Task: estimate the DFT (PBEsol) result for Mg2ScNbO6 (Fm-3m, no. 225).
Answer: ΔH_f -2.5 eV/atom

Task: estimate the DFT-LDA result for L11 PtCu (R-3m, no. 166) ((10-10) in-plane biaxial strain of -1.6%).
Answer: mean atomic volume 13 A^3/atom

Task: estimate the r2SCAN meta-GGA result for Hg2Zn5S7 (I-4m2).
Answer: mean atomic volume 21 A^3/atom

Q: What does MACE-MPA-0 (machine-learned potential) give for Y4BiSb3 (Cmmm)?
A: The ΔH_f is -1.1 eV/atom.